Computed values

compound  system  theory  remark  ¹¹⁵In quadrupolar coupling constant C_Q [MHz]
a-InGaZnO (In:Ga:Zn = 4:1:1)  In atom (bonded to 5 O; 3.12 Å from the defect) at interstitial H (charge -1; as H on metal; nearest metals Zn at 1.7 Å, In at 1.9 Å, In at 3.1 Å, Zn at 3.2 Å and In at 3.2 Å)  LAK on r2SCAN geometries  such values missed their lab check, which had only other elements; a learned potential made the glass; usually not the lowest form at this charge  66